Calculated properties

| formula | symmetry | case | theory | remark | result |
|---|---|---|---|---|---|
| HgCdS2 | Pmc2_1, #26 | (0 1 0)-oriented surface, 7.2 Å thick film | PET-OMat-S (machine-learned potential) | - | surface energy 0.16 J/m² |
| Hf2TaS4Se2 | P-3m1 | As substituting for S (site 2 of 2), 1 in 16 | HSE06+D3(BJ) | doubtful: it includes the strain energy of another functional's geometry | substitution energy 2.81 eV |